Simulation summary

We ran PBEsol on a W-on-Ti substitution (WTi) in TiNbAlC (space group No. 164) (1 out of 8) and found that its N(E) within ~0.4 eV of EF is 0.358 states/eV per atom.